{"compound": "Al(C2H5)2 + RuCl4 → Al(C2H5)2Cl + RuCl3 reaction with all species adsorbed on Al/Ru-terminated RuAl(110)", "method": "rev-vdW-DF2", "remark": "this method puts whole depositions too far uphill", "reaction energy (each species adsorbed separately) [eV]": 0.17}